With r2SCAN+rVV10, we obtain for RuCpEt(CO)2 adsorbed on amorphous SiO2 with 4.1 OH per nm² (molecular adsorbate, areal density 0.69 nm⁻²) (remark: one small patch, and a learned potential made the glass; the surface is metastable, as it has a lower form) a shortest hydrogen bond (O-H···O, from the surface's H to the acceptor) of 1.80 Å, a largest change in Ru-C bond length on adsorption of -0.030 Å and a largest change in C-O bond length on adsorption of 0.013 Å. With rev-vdW-DF2//r2SCAN+rVV10, we obtain for the reaction Ru(dmbd)(CO)3 → Ru(dmbd)(CO)2* + CO* (Ru(dmbd)(CO)3 = tricarbonyl(2,3-dimethylbutadiene)ruthenium) at a full inhibitor layer of ethanol (bound by EtOH → C2H5O* + ½ H2; 5.7 per nm²) on bare Ru(0001) surface (1.57 nm² periodic slab model) (remark: not checked against measurements; from a constrained structure, not a true saddle; the inhibitors move aside, over an unknown barrier; the top may be a constrained point on the way into the layer) a transition-state energy (relative to the separated reactants) of 1.12 eV. With r2SCAN+rVV10 with PBEsol's Born charges and ε∞, we obtain for a perovskite cell of 4 SrTiO3 units with 1 of its titanium atoms replaced by hafnium ((001) epilayer with +2% strain along both in-plane directions, space group P1, referred to pseudocubic axes a ≤ b, monodomain, constant strain, 0 K) (remark: this method missed its lab check; for one orientation of the dopants; seems to include a switch that may be irreversible; the cell is polar, so this may be a frozen ferroelectric's response; omits the quantum motion that keeps real SrTiO3 non-polar) a permittivity between fields of ±1 MV/cm (normal to the film) of 146, a polarization induced by 1 MV/cm (normal to the film, in the stiffer sense) of 5.65 μC/cm² and an energy density stored at 1 MV/cm (normal to the film, in the stiffer sense) of 2.51 J/cm³. Calculations on an isolated 1.12 nm thick (111) slab of RuAl (space group Pm-3m) (13 atomic layers, symmetric Al termination) with r²SCAN yield a relaxed interlayer spacing (layers 1 and 2 from the top) of 0.671 Å, a relaxed interlayer spacing (layers 2 and 3 from the top) of 0.919 Å and a relaxed interlayer spacing (layers 3 and 4 from the top) of 0.861 Å.